Simulation summary

r2SCAN on r2SCAN+rVV10 geometries gives a surface Hf atom (bonded to 4 O and 2 F, and to F of the adsorbate; 1.0 Å below the adsorbate-free surface's top heavy atom) beside intact adsorbed SiF4 on fluorinated (001) surface of monoclinic HfO₂ with a bridging F coverage of 7.6 nm⁻² (adsorbed at an areal density of 0.95/nm²) (remark: one of several forms of this termination; the surface is metastable, as it has a lower form; at best metastable, as a reacted form is lower) a ground-state QTAIM charge of Hf of 2.72 e and a final-state Bader charge of Hf, including the core-hole charge of 2.88 e.
r²SCAN predicts that the Hf–N complex (HfAl–NO) in rhombohedral lanthanum aluminium oxide (charge 0, atom: Hf with 1 N at 1.98 Å and 5 O at 2.03 to 2.09 Å, part of the defect) has a Hf Bader charge q (ground state) of 2.44 e.
r²SCAN gives interstitial Hf in amorphous Ni₅₀Ta₅₀ (largest-void insertion with ionic relaxation, mean of the per-site values) (remark: a learned potential made the glass) a Bader charge of Hf at the saddle point of the lowest-barrier hop of 1.09 e, a volume assigned to hafnium by Bader partitioning at the transition state of the lowest-activation-energy hop of 14.1 Å3, a m_Hf at the transition state (TS) of the lowest-barrier hop of 0 μB and a nearest-neighbor distance of Hf at the saddle point of the lowest-barrier hop of 2.42 Å.
r2SCAN on r2SCAN+rVV10 geometries gives a Hf atom (in C9H17HfN2; bonded to 2 N and 5 C, and to 2 N of the surface) of reacted HfCp(NMe2)3 (split into C9H17HfN2 (on Al and N) and C2H6N (on Al)) on bare AlN(10-10) (coverage 0.59 per nm²) (remark: other products may be lower; less sure, as electrons probably drifted into a level that the hole pulls down) a final-state Bader charge of Hf, including the core-hole charge of 2.21 e and a ΔN_Bader of the adsorbate (core-hole state minus ground state, overestimates charge transfer) of 0.51.
r2SCAN on r2SCAN+rVV10 geometries predicts that a Hf atom (bonded to 4 N, and to O of the surface) of intact adsorbed Hf(NMe2)4 on hydroxylated MgO(111), with 13.1 bridging OH per nm² (coverage 1.09 per nm²) has a ground-state QTAIM charge of Hf of 2.40 e, a final-state Bader charge of Hf, including the core-hole charge of 2.39 e and a ΔN_Bader of the adsorbate (core-hole state minus ground state, overestimates charge transfer) of 0.17.
r²SCAN predicts that the N–vacancy complex (NO–VO) in hafnium(IV) silicate (I4₁/amd) (charge +3, atom: Hf with 6 O at 2.02 to 2.31 Å and 1 N at 2.34 Å, 2.3 Å from the defect) has a Hf Bader charge q (ground state) of 2.71 e and a Bader charge difference Δq of Hf (defective minus pristine crystal) of -0.03 e.
r2SCAN on r2SCAN+rVV10 geometries predicts that a Hf atom (bonded to 4 O, and to O of the surface) of intact adsorbed Hf(OEt)4 on amorphous SiO2 with 4.1 Si-CH3 per nm² (coverage 0.34 per nm²) (remark: one small patch, and a learned potential made the glass) has a ground-state QTAIM charge of Hf of 2.58 e, a final-state Bader charge of Hf, including the core-hole charge of 2.73 e and a ΔN_Bader of the adsorbate (core-hole state minus ground state, overestimates charge transfer) of 0.07.
rev-vdW-DF2 predicts that single Hf atom on freestanding monolayer 1H-TaS₂ with an O_S substitutional defect in the upper face (binding site reached from above the sheet) has a q_Bader(Hf) of 1.66 e, a Hirshfeld-partitioned spin magnetization on Hf of 0.00 μB, a total spin magnetic moment of 0.0 μB, a shortest Hf-O distance of 1.96 Å, a shortest Hf-S distance of 2.37 Å and a shortest Hf-Ta distance of 2.90 Å.
r2SCAN on r2SCAN+rVV10 geometries gives a Hf atom (bonded to 4 N, and to 2 Si of the surface) of intact adsorbed Hf(NEtMe)4 on clean Si(100)-p(2×2) with buckled dimers (adsorbed at an areal density of 0.42/nm²) (remark: less sure, as electrons probably drifted into a level that the hole pulls down) a final-state Bader charge of Hf, including the core-hole charge of 2.08 e and a ΔN_Bader of the adsorbate (core-hole state minus ground state, overestimates charge transfer) of 0.59.
r²SCAN gives the N–Ta complex (NO–TaHf) in ordered Hf₀.₅Zr₀.₅O₂ (Pc) (polar orthorhombic phase, alternating Hf/Zr (001) layers, charge state -2, O site coordinated by 2 Hf (2.13–2.25 Å) and 2 Zr (2.13–2.26 Å)) a QTAIM charge of a single Hf atom 3.8 Å away from the defect centre of 2.65 e, a QTAIM charge of a single Zr atom 4.2 Å away from the defect centre of 2.65 e and a QTAIM charge of a single O atom 4.5 Å away from the defect centre of -1.34 e.